## CdSnSbP(001) slab (space group Cc), outermost layer a half-occupied layer of SbP, subsurface CdSn, from the bulk band edges
HSE06 results
electron affinity χ: 4.44 eV